Relaxed structures from a DFT study of COOH adsorbed on Ru(0001) precovered with 9.8 O per nm²

They can include metastable forms and reference structures, such as a clean host or a free molecule. Learned potentials proposed many of the starting structures, and made any amorphous part.

A slab (CHO12Ru64), relaxed in rev-vdW-DF2 with the first 32 atoms held:
78
Lattice="10.8425 0 0 -5.4212 9.3898 0 0 0 22.5" pbc="T T F"
Ru 0 1.565 6
Ru 2.711 1.565 6
Ru 5.421 1.565 6
Ru 8.132 1.565 6
Ru -1.355 3.912 6
Ru 1.355 3.912 6
Ru 4.066 3.912 6
Ru 6.777 3.912 6
Ru -2.711 6.26 6
Ru 0 6.26 6
Ru 2.711 6.26 6
Ru 5.421 6.26 6
Ru -4.066 8.607 6
Ru -1.355 8.607 6
Ru 1.355 8.607 6
Ru 4.066 8.607 6
Ru 1.355 0.783 8.138
Ru 4.066 0.783 8.138
Ru 6.777 0.783 8.138
Ru 9.487 0.783 8.138
Ru 0 3.13 8.138
Ru 2.711 3.13 8.138
Ru 5.421 3.13 8.138
Ru 8.132 3.13 8.138
Ru -1.355 5.477 8.138
Ru 1.355 5.477 8.138
Ru 4.066 5.477 8.138
Ru 6.777 5.477 8.138
Ru -2.711 7.825 8.138
Ru 0 7.825 8.138
Ru 2.711 7.825 8.138
Ru 5.421 7.825 8.138
Ru 5.397 1.548 10.24
Ru 8.136 1.561 10.243
Ru -1.343 3.913 10.248
Ru 1.357 3.901 10.235
Ru 4.074 8.618 10.232
Ru -0.016 1.573 10.348
Ru 2.732 1.571 10.261
Ru 4.067 3.889 10.291
Ru 6.771 3.889 10.294
Ru -2.717 6.282 10.255
Ru -0.008 6.253 10.297
Ru 2.695 6.268 10.269
Ru 5.414 6.282 10.258
Ru -4.063 8.594 10.259
Ru -1.385 8.615 10.277
Ru 1.358 8.614 10.295
Ru 4.114 5.481 12.312
Ru 6.747 5.482 12.331
Ru 1.333 0.804 12.415
Ru 6.764 0.833 12.4
Ru 9.475 0.777 12.422
Ru 0.008 3.147 12.424
Ru 2.701 3.147 12.394
Ru 8.162 3.116 12.403
Ru -1.393 5.464 12.418
Ru 1.369 5.575 12.427
Ru 0.092 7.77 12.441
Ru 2.629 7.773 12.425
Ru 5.402 7.826 12.389
Ru 4.077 0.794 12.48
Ru 5.41 3.246 12.54
Ru -2.72 7.809 12.489
O 1.394 3.991 13.637
O 4.018 8.544 13.63
O 2.672 1.618 13.671
O 5.453 1.599 13.667
O 8.132 1.563 13.663
O -1.346 3.914 13.67
O -2.804 6.176 13.662
O -1.257 8.549 13.659
O -4.136 8.623 13.664
O 1.372 7.035 13.83
C 5.152 4.222 14.329
O 4.4 5.237 14.405
O 5.7 3.741 15.432
H 5.418 4.296 16.195

A slab (CHO12Ru64), relaxed in rev-vdW-DF2 with the first 32 atoms held:
78
Lattice="10.8425 0 0 -5.4212 9.3898 0 0 0 22.5" pbc="T T F"
Ru 0 1.565 6
Ru 2.711 1.565 6
Ru 5.421 1.565 6
Ru 8.132 1.565 6
Ru -1.355 3.912 6
Ru 1.355 3.912 6
Ru 4.066 3.912 6
Ru 6.777 3.912 6
Ru -2.711 6.26 6
Ru 0 6.26 6
Ru 2.711 6.26 6
Ru 5.421 6.26 6
Ru -4.066 8.607 6
Ru -1.355 8.607 6
Ru 1.355 8.607 6
Ru 4.066 8.607 6
Ru 1.355 0.783 8.138
Ru 4.066 0.783 8.138
Ru 6.777 0.783 8.138
Ru 9.487 0.783 8.138
Ru 0 3.13 8.138
Ru 2.711 3.13 8.138
Ru 5.421 3.13 8.138
Ru 8.132 3.13 8.138
Ru -1.355 5.477 8.138
Ru 1.355 5.477 8.138
Ru 4.066 5.477 8.138
Ru 6.777 5.477 8.138
Ru -2.711 7.825 8.138
Ru 0 7.825 8.138
Ru 2.711 7.825 8.138
Ru 5.421 7.825 8.138
Ru 5.399 1.552 10.23
Ru -1.384 8.61 10.248
Ru -0.026 1.58 10.292
Ru 2.731 1.56 10.299
Ru 8.144 1.558 10.261
Ru -1.327 3.906 10.263
Ru 1.348 3.898 10.252
Ru 4.082 3.895 10.27
Ru 6.762 3.89 10.295
Ru -2.719 6.287 10.255
Ru -0.004 6.255 10.289
Ru 2.696 6.267 10.271
Ru 5.417 6.276 10.253
Ru -4.053 8.59 10.254
Ru 1.355 8.614 10.294
Ru 4.075 8.631 10.257
Ru 2.726 3.137 12.345
Ru 4.119 5.487 12.301
Ru 6.752 5.477 12.331
Ru 1.381 0.792 12.419
Ru 4.056 0.803 12.413
Ru 6.772 0.834 12.403
Ru 8.142 3.132 12.423
Ru -1.382 5.458 12.407
Ru 1.371 5.583 12.431
Ru 0.086 7.776 12.439
Ru 2.625 7.77 12.423
Ru 5.409 7.806 12.397
Ru 9.45 0.772 12.502
Ru 0.025 3.163 12.486
Ru 5.378 3.238 12.519
Ru -2.711 7.835 12.475
O 5.387 1.59 13.643
O 1.507 3.972 13.633
O -2.785 6.197 13.636
O 4.008 8.484 13.642
O -1.271 8.607 13.645
O 0.07 1.569 13.665
O 8.063 1.588 13.699
O -1.369 3.963 13.687
O -4.09 8.611 13.662
O 1.366 7.041 13.83
C 5.14 4.214 14.314
O 4.398 5.236 14.397
O 5.697 3.729 15.412
H 5.438 4.293 16.177

A slab (CHO12Ru64), relaxed in rev-vdW-DF2 with the first 32 atoms held:
78
Lattice="10.8425 0 0 -5.4212 9.3898 0 0 0 22.5" pbc="T T F"
Ru 0 1.565 6
Ru 2.711 1.565 6
Ru 5.421 1.565 6
Ru 8.132 1.565 6
Ru -1.355 3.912 6
Ru 1.355 3.912 6
Ru 4.066 3.912 6
Ru 6.777 3.912 6
Ru -2.711 6.26 6
Ru 0 6.26 6
Ru 2.711 6.26 6
Ru 5.421 6.26 6
Ru -4.066 8.607 6
Ru -1.355 8.607 6
Ru 1.355 8.607 6
Ru 4.066 8.607 6
Ru 1.355 0.783 8.138
Ru 4.066 0.783 8.138
Ru 6.777 0.783 8.138
Ru 9.487 0.783 8.138
Ru 0 3.13 8.138
Ru 2.711 3.13 8.138
Ru 5.421 3.13 8.138
Ru 8.132 3.13 8.138
Ru -1.355 5.477 8.138
Ru 1.355 5.477 8.138
Ru 4.066 5.477 8.138
Ru 6.777 5.477 8.138
Ru -2.711 7.825 8.138
Ru 0 7.825 8.138
Ru 2.711 7.825 8.138
Ru 5.421 7.825 8.138
Ru 2.711 1.573 10.241
Ru 5.424 1.554 10.235
Ru 1.358 3.919 10.24
Ru -4.072 8.61 10.241
Ru 4.064 8.607 10.237
Ru 0.004 1.564 10.34
Ru 8.111 1.563 10.261
Ru -1.359 3.928 10.262
Ru 4.073 3.891 10.292
Ru 6.766 3.89 10.286
Ru -2.709 6.258 10.253
Ru -0.014 6.259 10.264
Ru 2.697 6.267 10.3
Ru 5.417 6.274 10.259
Ru -1.36 8.606 10.33
Ru 1.355 8.616 10.261
Ru 4.091 5.488 12.33
Ru 6.76 5.484 12.332
Ru 1.356 0.791 12.395
Ru 4.072 0.799 12.409
Ru 9.51 0.789 12.435
Ru 0.014 3.116 12.434
Ru 8.144 3.122 12.401
Ru 2.686 3.161 12.394
Ru 1.388 5.485 12.425
Ru -2.713 7.821 12.429
Ru -0.011 7.828 12.417
Ru 2.727 7.799 12.416
Ru 5.389 7.829 12.389
Ru 6.748 0.812 12.473
Ru 5.412 3.242 12.544
Ru -1.386 5.502 12.488
O 2.708 1.581 13.638
O -4.081 8.612 13.634
O 1.341 8.573 13.649
O 5.38 1.595 13.679
O 8.157 1.598 13.662
O -1.371 3.88 13.659
O 1.409 3.94 13.685
O -2.842 6.239 13.681
O 0.028 6.299 13.668
O 4.076 8.556 13.675
C 5.147 4.217 14.334
O 4.398 5.233 14.424
O 5.706 3.731 15.431
H 5.435 4.286 16.198

A slab (CHO12Ru64), relaxed in rev-vdW-DF2 with the first 32 atoms held:
78
Lattice="10.8425 0 0 -5.4212 9.3898 0 0 0 22.5" pbc="T T F"
Ru 0 1.565 6
Ru 2.711 1.565 6
Ru 5.421 1.565 6
Ru 8.132 1.565 6
Ru -1.355 3.912 6
Ru 1.355 3.912 6
Ru 4.066 3.912 6
Ru 6.777 3.912 6
Ru -2.711 6.26 6
Ru 0 6.26 6
Ru 2.711 6.26 6
Ru 5.421 6.26 6
Ru -4.066 8.607 6
Ru -1.355 8.607 6
Ru 1.355 8.607 6
Ru 4.066 8.607 6
Ru 1.355 0.783 8.138
Ru 4.066 0.783 8.138
Ru 6.777 0.783 8.138
Ru 9.487 0.783 8.138
Ru 0 3.13 8.138
Ru 2.711 3.13 8.138
Ru 5.421 3.13 8.138
Ru 8.132 3.13 8.138
Ru -1.355 5.477 8.138
Ru 1.355 5.477 8.138
Ru 4.066 5.477 8.138
Ru 6.777 5.477 8.138
Ru -2.711 7.825 8.138
Ru 0 7.825 8.138
Ru 2.711 7.825 8.138
Ru 5.421 7.825 8.138
Ru 2.695 1.568 10.247
Ru 5.42 1.583 10.246
Ru -1.373 3.92 10.243
Ru -0.014 6.251 10.246
Ru 0.009 1.578 10.281
Ru 8.112 1.586 10.295
Ru 1.338 3.918 10.3
Ru 4.077 3.916 10.274
Ru 6.762 3.9 10.251
Ru -2.707 6.269 10.257
Ru 2.718 6.274 10.265
Ru 5.408 6.271 10.329
Ru -4.06 8.603 10.267
Ru -1.366 8.59 10.291
Ru 1.369 8.602 10.256
Ru 4.06 8.606 10.258
Ru 4.075 0.752 12.323
Ru 1.427 0.845 12.392
Ru 6.773 0.792 12.401
Ru 9.46 0.803 12.36
Ru 2.67 3.084 12.388
Ru 8.14 3.083 12.424
Ru 1.353 5.49 12.439
Ru 4.07 5.503 12.417
Ru 6.754 5.483 12.431
Ru -2.675 7.84 12.406
Ru -0.034 7.814 12.423
Ru 5.408 7.827 12.425
Ru 0.04 3.07 12.478
Ru 5.443 3.129 12.458
Ru -1.336 5.501 12.472
Ru 2.751 7.835 12.48
O 5.348 1.49 13.632
O 4.009 3.909 13.598
O 1.33 8.649 13.633
O -4.038 8.656 13.594
O -1.354 3.855 13.666
O 6.803 3.907 13.675
O 2.745 6.227 13.686
O -2.75 6.311 13.665
O 0.021 6.269 13.703
O 4.109 8.737 13.678
O 1.947 1.973 14.287
C 0.857 2.652 14.278
H -0.473 3.517 15.235
O 0.366 3.016 15.432

A slab (CHO12Ru64), relaxed in rev-vdW-DF2 with the first 32 atoms held:
78
Lattice="10.8425 0 0 -5.4212 9.3898 0 0 0 22.5" pbc="T T F"
Ru 0 1.565 6
Ru 2.711 1.565 6
Ru 5.421 1.565 6
Ru 8.132 1.565 6
Ru -1.355 3.912 6
Ru 1.355 3.912 6
Ru 4.066 3.912 6
Ru 6.777 3.912 6
Ru -2.711 6.26 6
Ru 0 6.26 6
Ru 2.711 6.26 6
Ru 5.421 6.26 6
Ru -4.066 8.607 6
Ru -1.355 8.607 6
Ru 1.355 8.607 6
Ru 4.066 8.607 6
Ru 1.355 0.783 8.138
Ru 4.066 0.783 8.138
Ru 6.777 0.783 8.138
Ru 9.487 0.783 8.138
Ru 0 3.13 8.138
Ru 2.711 3.13 8.138
Ru 5.421 3.13 8.138
Ru 8.132 3.13 8.138
Ru -1.355 5.477 8.138
Ru 1.355 5.477 8.138
Ru 4.066 5.477 8.138
Ru 6.777 5.477 8.138
Ru -2.711 7.825 8.138
Ru 0 7.825 8.138
Ru 2.711 7.825 8.138
Ru 5.421 7.825 8.138
Ru 8.155 1.568 10.237
Ru -2.702 6.244 10.234
Ru 5.428 6.253 10.247
Ru -0.01 1.552 10.273
Ru 2.698 1.571 10.25
Ru 5.42 1.553 10.269
Ru -1.375 3.92 10.318
Ru 1.362 3.925 10.272
Ru 4.038 3.917 10.3
Ru 6.807 3.917 10.291
Ru 0.005 6.238 10.256
Ru 2.696 6.243 10.27
Ru -4.08 8.631 10.3
Ru -1.347 8.623 10.268
Ru 1.357 8.607 10.275
Ru 4.066 8.621 10.262
Ru 5.413 3.167 12.328
Ru -2.737 7.861 12.345
Ru 1.392 0.737 12.438
Ru 4.144 0.729 12.414
Ru 6.688 0.73 12.399
Ru -0.02 3.139 12.439
Ru 2.748 3.134 12.433
Ru 4.067 5.438 12.418
Ru -1.379 5.49 12.419
Ru 6.803 5.481 12.395
Ru 2.717 7.819 12.422
Ru 5.43 7.844 12.418
Ru 0.006 7.931 12.419
Ru 9.492 0.773 12.462
Ru 8.077 3.176 12.503
Ru 1.353 5.481 12.468
O 2.808 1.526 13.639
O 8.058 1.522 13.619
O 5.441 6.214 13.629
O -0.041 6.324 13.627
O -2.72 6.376 13.63
O 0.023 1.569 13.655
O 1.356 3.893 13.664
O 2.726 6.256 13.659
O 4.063 8.591 13.669
O 5.422 0.012 13.814
C 7.1 3.715 14.259
O 5.894 3.342 14.392
O 7.784 4.105 15.322
H 7.188 4.105 16.107
